Q: What does r²SCAN give for the Σ43 (335)[1-10] symmetric tilt grain boundary in fcc Cu (pulled along its normal at 0 K with the lateral lattice held, 44-site bicrystal 2.5 Å across at its narrowest with boundaries 12 Å apart) (remark: not checked against measurements; the cell's two boundaries interact)?
A: The change in the ideal tensile strength from the perfect crystal's (that being pulled the same way in its smallest cell) is -23.1 %.

Task: estimate the RPBE result for the (10-11)[1-210] symmetric tilt grain boundary in hcp Ru (pulled perpendicular to the grain boundary at 0 K with the cross-sectional lattice fixed, 28 sites, minimum width 2.7 Å, boundaries spaced 14 Å) (remark: not checked against measurements).
Answer: change in the ideal tensile strength from the perfect crystal's (that being pulled the same way in its smallest cell) -14.4 %